zinc-blende SiGe (F4̄3m), carbon-hydrogen pair (C_Si–Hᵢ), ordered alloy, charge state 0, C_3v symmetry by PBEsol at r2SCAN's lattice → d(H–C) at the defect (64-atom host supercell, 1 k-point) 1.125 angstrom